First-principles data

With r2SCAN+rVV10, we obtain for HfCl4 adsorbed on a full inhibitor layer of benzenethiol (bound by PhSH + OH* → C6H5S* + H2O; 4.2 per nm²), less one molecule per cell, on amorphous HfO2 film surface with an areal OH density of 6.7/nm² (1.19 nm² supercell) (remark: not checked against measurements; one patch of a glass that a learned potential made) a molecular adsorption energy (negative if bound) of -1.34 eV.
With a collision-limit estimate on r2SCAN-D4//PBE0-D3(BJ) with Lindemann falloff, we obtain for the gas-phase reaction CH3CCCCH → CH2CCCCH + H (remark: not checked against measurements) a log10 of an upper bound on the rate constant in s⁻¹ (300 °C, in 100 Pa of N2) of -13.2.
With r2SCAN+rVV10//rev-vdW-DF2, we obtain for the reaction W((CH3)3CN)(N(CH3)2)* → W(N(CH3)2)* + (CH3)3CN* on Si-terminated tetragonal WSi2(112) (remark: this method puts whole depositions too far uphill) a reaction energy (each species adsorbed separately) of 0.26 eV.
Calculations on orthorhombic Ge2NiY [Cmcm] (r2SCAN-relaxed structure, a < c < b) with PBEsol + Boltzmann transport with a constant mean free path (remark: the same calculation in r2SCAN missed its lab check; a component's sign depends on the scattering that is assumed) yield an ordinary weak-field Hall coefficient at 295 K (negative if electron-like) (field along a) of 5.26 ×10⁻¹⁰ m³/C, an ordinary weak-field Hall coefficient at 295 K (negative if electron-like) (field along b) of 2.00 ×10⁻¹⁰ m³/C, an ordinary weak-field Hall coefficient at 295 K (negative if electron-like) (field along c) of 0.180 ×10⁻¹⁰ m³/C and an ordinary weak-field Hall coefficient at 295 K (negative if electron-like) (averaged over directions) of 2.48 ×10⁻¹⁰ m³/C.
With r2SCAN+rVV10, we obtain for polar orthorhombic (Pca21) HfO2 with Al on 6.25% of the cation sites and Ta on 6.25% of the cation sites ((001) film at -2% biaxial strain, one quasi-random Hf28Al2Ta2O64 cell) (remark: not checked against measurements) a lattice constant a of 5.129 Å, a lattice constant b of 4.880 Å and a lattice constant c of 5.087 Å.
With r2SCAN+rVV10, we obtain for a surface Zn atom (bonded to 3 O, and to C of the adsorbate; 1.1 Å below the adsorbate-free surface's top heavy atom) beside reacted GaMe3 (split into C2H6Ga (on O) and CH3 (on Zn)) on hydroxylated wurtzite ZnO(0001) with a bridging OH density of 5.6 × 10¹⁴ cm⁻² (coverage 0.92 × 10¹⁴ cm⁻²) (remark: the slab has an unscreened polarization field; other products may be lower) a bond length Zn-O of 2.02 Å and a bond length Zn-C (to the adsorbate) of 2.01 Å.
With r2SCAN-D4//ωB97X-D3(BJ), we obtain for the metathesis reaction WF6 + SiH2Cl2 → WHF5 + SiHCl2F in the gas phase (remark: not checked against measurements) a reaction enthalpy at 298 K of 39.4 kJ/mol.
Calculations on one Rh atom adsorbed on Si(111) with each topmost Si atom capped by a single H with r2SCAN+rVV10 (remark: this method missed its lab check on metal adatoms; it lies within the top layers, so is no ordinary adatom; may depend on the cell and k-mesh) yield an adsorption energy from the free atom (negative if bound) of -4.577 eV.
With HSE06 on r2SCAN geometries, we obtain for an O atom (bonded to 3 In and 1 Zn; 3.33 Å from the defect) at an O vacancy holding one H (charge +1; as H on metal; the missing O was bonded to 1 In, 2 Ga and 1 Zn; nearest metals Ga at 1.8 Å, Zn at 2.1 Å, In at 2.3 Å, Ga at 2.3 Å and Ga at 3.4 Å) in amorphous-phase InGaZnO4 (remark: such values missed their lab check; a learned potential made the glass) a quadrupole coupling C_Q of ¹⁷O of 3.10 MHz.
With r2SCAN+rVV10, we obtain for the reaction [C4H12NSi]* + Ru(chd)(CO)3 → [C4H12NSi]Ru(chd)(CO)2* + CO (Ru(chd)(CO)3 = tricarbonyl(1,3-cyclohexadiene)ruthenium) at a full inhibitor layer of bis(dimethylamino)dimethylsilane (bound by SiMe2(NMe2)2 + H* → SiC4H12N* + C2H7N; 2.1 per nm²), less one molecule per cell, on amorphous SiO2 film surface with an areal OH density of 4.1/nm² (1.45 nm² supercell) (remark: an unconfirmed saddle; one patch of a glass that a learned potential made; the reference layer relaxed to a lower form; the slab has a lower form) a Bader charge of the reacting N atom at the transition state of -1.48 e, a Bader charge of the reacting Ru atom at the transition state of 0.80 e and a Bader charge of the reacting C atom at the transition state of 1.14 e.
With r2SCAN-D4//PBE0-D3(BJ), we obtain for gaseous VI3 an energy of the broken-symmetry singlet relative to the triplet of 39.2 kJ/mol.
With GGA-PBEsol, we obtain for perovskite GdScO3 (stress-free, space group Pnma, pseudocubic axes a ≤ b ≤ c) (remark: the same calculation in r2SCAN+rVV10 missed its lab check) a soft-mode frequency along a of 168 cm-1, a soft-mode frequency along b of 168 cm-1, a soft-mode frequency along c of 128 cm-1, a soft-mode share of the ionic permittivity along a of 0.27, a soft-mode share of the ionic permittivity along b of 0.27 and a soft-mode share of the ionic permittivity along c of 0.60.
Calculations on a freestanding (011)-oriented monoclinic ZrO2 (P21/c) thin film with a thickness of 3 cation layers (before adsorption) with r2SCAN+rVV10 (remark: not checked against measurements) yield a surface stress along the cell's 5.13 Å edge (positive if tensile) of -0.36 N/m, a surface stress perpendicular to the cell's 5.13 Å edge (positive if tensile) of 3.96 N/m and a magnitude of the shear surface stress along the cell's 5.13 Å edge of 0.32 N/m.
Calculations on an antiparallel MoSe2-on-WSe2 heterobilayer with AbA CbC stacking (stacking read from the bottom up, capitals denote anions, lattice-matched by strain, electrostatically doped in a symmetric double-gate geometry, carrier temperature 300 K, ions clamped) with rev-vdW-DF2 (remark: not checked against measurements; rough if the carriers fill a light pocket) yield a Fermi level minus the valence band maximum with 3×10¹³ holes per cm² of -27 meV, a Fermi level minus the valence band maximum with 1×10¹³ holes per cm² of 18 meV, a Fermi level minus the valence band maximum with 0.3×10¹³ holes per cm² of 55 meV, a Fermi level minus the conduction band minimum with 0.3×10¹³ electrons per cm² of -74 meV, a Fermi level minus the conduction band minimum with 1×10¹³ electrons per cm² of -41 meV and a Fermi level minus the conduction band minimum with 3×10¹³ electrons per cm² of -6 meV.
Calculations on Al(C2H5)* → Al* + C2H5* on the Al/Co-terminated CoAl(110) surface with harmonic transition-state theory on RPBE//rev-vdW-DF2 yield a log10 of the forward rate constant in s⁻¹ (200 °C) of -5.7, a log10 of the forward rate constant in s⁻¹ (300 °C) of -2.7, a log10 of the forward rate constant in s⁻¹ (400 °C) of -0.5 and a log10 of the backward rate constant in s⁻¹ (300 °C, per site at unit coverages) of 7.5.
Calculations on tetragonal (P42/nmc) Hf0.5Zr0.5O2 co-doped with 12.5 at.% Y and 12.5 at.% Nb (cation basis) (cell and ions relaxed to zero stress, single Hf12Zr12Y4Nb4O64 SQS cell) with r2SCAN+rVV10 (remark: not checked against measurements) yield a shortest edge of the pseudocubic cell of 5.095 Å, a middle edge of the pseudocubic cell of 5.108 Å and a longest edge of the pseudocubic cell of 5.188 Å.